First-principles data

Within RPBE//r2SCAN+rVV10, the reaction N-H* + SiH3Me → N-SiH2Me* + H2 (first ligand exchange) on β-Si3N4(0001) functionalized with 6.0 NH2 and 6.0 NH per square nanometer (computational cell spanning 1.50 nm^2) (remark: not checked against measurements) is found to have an adsorption energy E_ads of the reactant (negative = exothermic) of 0.13 eV, an energy of reaction ΔEr (reactants and products both separated) of -0.19 eV, a pre-desorption reaction energy E_rxn (vs. separated reactants) of -0.17 eV and a ΔE_des (gaseous product) of -0.02 eV.
Within RPBE//r2SCAN+rVV10, the reaction Si4H10(g) → Si2H5* + Si2H5* (dissociative adsorption; the two halves go to facing atoms of two dimer rows) at whichever two nearby dimer atoms give the lowest path (bare Ge and bare Ge) on clean Ge(001)-(2×1) surface (2.56 nm² simulation cell) (remark: not checked against measurements) is found to have an E_ads before reaction (negative = bound) of 0.61 eV, an energy change on going from the separated reactants to the product of -0.41 eV and a reaction energy ΔE, separated reactants → product, at the most favorable site found of -0.51 eV.
The reaction O-Ta(NMe2)4* + NH3 → O-Ta(NH2)(NMe2)3* + HNMe2 (co-reactant's ligand exchange; following O-H* + Ta(NMe2)5 → O-Ta(NMe2)4* + HNMe2; the grafted Ta is bonded to one O of the surface) on α-cristobalite SiO2(101) with 4.9 single silanols per nm² (1.63 nm² cell) was studied in ωB97M-V//r2SCAN+rVV10 (remark: not checked against measurements), where its E_ads before reaction (negative = bound) equals -0.60 eV, its E_rxn (separated products vs. separated reactants) equals 0.24 eV, its reaction energy ΔE, separated reactants → separated products, at the most favorable site found equals -0.09 eV, its pre-desorption reaction energy, from separated reactants to adsorbed products equals -0.71 eV and its energy required to desorb the gaseous product equals 0.95 eV.
Within r2SCAN+rVV10, the etch step CH2F2(g) → CH2F (on 1 As) + F (on 1 In) (CH2F2 breaking its C-F bond) on unpassivated InAs(110) surface (lateral cell size: 1.57 nm²) (remark: not checked against measurements) is found to have an adsorption energy E_ads before reaction (negative = exothermic) of -0.38 eV and an E_rxn (product minus isolated reactants) of -0.73 eV.
Within r2SCAN+rVV10, the reaction H2S(g) → SH* + H* (dissociative adsorption) at facing atoms of two dimer rows (bare Si and bare Si) on clean Si(001)-(2×1) surface (2.36 nm² simulation cell) (remark: not checked against measurements) is found to have an E_ads before reaction (negative = bound) of -1.01 eV.
The reaction AsH2C(CH3)3(g) + CH3* → AsHC(CH3)3* + CH4(g) (exchange with a surface group; the molecule's H atom bonds to the surface group's C atom, and the rest of the molecule stays on the surface) at a surface Ga atom on otherwise clean GaAs(001)-c(4×4)α (a neighbouring As bears H, the dimer is the middle one of its block, 1.28 nm² cell) was studied in r2SCAN+rVV10 (remark: not checked against measurements), where its E_ads before reaction (negative = bound) equals -0.95 eV, its E_rxn (separated products vs. separated reactants) equals -0.16 eV, its pre-desorption reaction energy, from separated reactants to adsorbed products equals -0.34 eV and its energy required to desorb the gaseous product equals 0.18 eV.
Within RPBE//r2SCAN+rVV10, the reaction SiH2Cl2(g) + H* → SiH2Cl* + HCl(g) (exchange with a surface group; the two bonds swap partners) at a surface Si atom on H-terminated 3C-SiC(001)-(2×1) (1.52 nm² simulation cell) (remark: not checked against measurements) is found to have an E_ads before reaction (negative = bound) of 0.21 eV, an E_rxn (separated products vs. separated reactants) of 1.12 eV, a pre-desorption reaction energy, from separated reactants to adsorbed products of 1.26 eV and an energy required to desorb the gaseous product of -0.14 eV.
Within HSE06-D3(BJ)//r2SCAN+rVV10, the reaction O-H* + Ga(tBu)3 → O-Ga(tBu)2* + isobutane (first ligand exchange) on hydroxylated (010) surface of β-Ga2O3 with terminal and bridging OH densities of 5.8 and 5.8 nm⁻², respectively (1.37 nm² simulation cell) (remark: not checked against measurements) is found to have an E_ads before reaction (negative = bound) of -1.12 eV, an E_rxn (separated products vs. separated reactants) of -2.13 eV, a reaction energy ΔE, separated reactants → separated products, at the most favorable site found of -2.42 eV, a pre-desorption reaction energy, from separated reactants to adsorbed products of -2.47 eV and an energy required to desorb the gaseous product of 0.34 eV.
Within rev-vdW-DF2//r2SCAN+rVV10, the reaction O-H* + TiCp(NMe2)3 → O-Ti(C5H5)(NMe2)2* + HNMe2 (first ligand exchange) on hydroxylated α-Al2O3 (0001) with a bridging OH density of 15.3 nm⁻² (computational cell spanning 1.37 nm^2) (remark: not checked against measurements) is found to have an adsorption energy E_ads of the reactant (negative = exothermic) of -0.89 eV, a ΔE_rxn (separated reactants → separated products, best site found) of -0.29 eV and a pre-desorption reaction energy E_rxn (vs. separated reactants) of 0.47 eV.
Within r2SCAN+rVV10, the etch step (*Si)GeF3 + F2(g) → *SiF + GeF4(g) (F2 breaking the last Ge-Si back bond; once the site has reacted with 2 F2) on Si0.5Ge0.5(100)(2×1) with one F per dimer atom (starting geometry around one Ge atom: Ge-F bonds of 1.70, 1.74 and 1.75 Å, Ge-Si bond of 2.38 Å, in a cell of 1.22 nm²) (remark: not checked against measurements; one random arrangement of the alloy) is found to have an E_ads before reaction (negative = bound) of -0.18 eV.
Within RPBE//r2SCAN+rVV10, the reaction H2 → H* + H* (dissociative adsorption) on uncovered GaN(10-10) surface (0.99 nm² simulation cell) (remark: not checked against measurements) is found to have an E_ads before reaction (negative = bound) of 0.03 eV, an energy change on going from the separated reactants to the product of -1.14 eV and a reaction energy ΔE, separated reactants → product, at the most favorable site found of -1.58 eV.
The reaction OH* + HCOOH → O2CH* + H2O (surface group's replacement) on hydroxylated (001) surface of anatase TiO2, bearing 4.7 terminal OH groups per square nanometre (1.28 nm² simulation cell) was studied in r2SCAN+rVV10 (remark: not checked against measurements), where its E_ads before reaction (negative = bound) equals -0.89 eV, its E_rxn (separated products vs. separated reactants) equals -0.03 eV, its pre-desorption reaction energy, from separated reactants to adsorbed products equals -0.71 eV and its energy required to desorb the gaseous product equals 0.68 eV.